Computed values

r²SCAN gives barium magnesium disilicate (C2/c, No. 15) a NN Si–O separation of 1.61 angstrom, a NN Mg–O separation of 1.95 angstrom and a NN Ba–O separation of 2.70 angstrom.
r²SCAN predicts that zinc blende beryllium selenide (F-43m, No. 216) has a NN Be–Se separation of 2.24 angstrom.
r²SCAN predicts that ordered Mg0.8Zn0.2Cu (P4/mmm, No. 123) has a NN Cu–Zn separation of 2.54 angstrom and a NN Mg–Cu separation of 2.69 angstrom.
r²SCAN predicts that BiNa2O6U (P21/c, No. 14) has a NN U–O separation of 2.07 angstrom, a NN Bi–O separation of 2.22 angstrom and a NN Na–O separation of 2.37 angstrom.
r2SCAN+rVV10 gives Ca(H2PO4)2·H2O (P-1, No. 2) a NN H–O separation of 0.98 angstrom, a NN P–O separation of 1.50 angstrom and a NN Ca–O separation of 2.30 angstrom.
r2SCAN+rVV10 predicts that cubic germanium monotelluride (Fm-3m, No. 225) has a NN Ge–Te separation of 2.97 angstrom.
r2SCAN+rVV10 gives Br6CaCe2 (C2/m, No. 12) a NN Ca–Br separation of 2.88 angstrom and a NN Ce–Br separation of 3.02 angstrom.
r2SCAN+rVV10 predicts that Ag2BeCl4 (I-42m) has a NN Be–Cl separation of 2.03 angstrom and a NN Ag–Cl separation of 2.70 angstrom.